First-principles data

Compound & System & Method & Principal ¹⁴N hyperfine value (smallest in size) [MHz] & Principal ¹⁴N hyperfine value (middle in size) [MHz] & Principal ¹⁴N hyperfine value (largest in size) [MHz] & Core-polarization part of the isotropic ¹⁴N hyperfine coupling [MHz] \\
\hline
c-In$_2$O$_3$ & substitutional N on the O site, charge 0, spin 1/2, about C1 symmetry, nucleus: N with 4 In at 2.13 to 2.48 Å, part of the defect and with the most spin & HSE06 & -13.1 & -13.4 & 96.1 & -37.9 \\